formula  space group  system  method  remark  Ta 4f core-level binding energy shift relative to substitutional Ta on the W site in charge state -1 [eV]
tungstenite (tungsten disulfide)  P63/mmc, hexagonal  N–Ta complex (NS–TaW), 2H polytype, at the measured lattice, charge 0, atom: Ta with 1 N at 2.03 Å and 5 S at 2.45 to 2.48 Å, part of the defect  PBEsol ΔSCF on r2SCAN geometries  such values missed their lab check, which had only other elements; the frozen core may make Ta's shifts 10 to 20% too large  0.40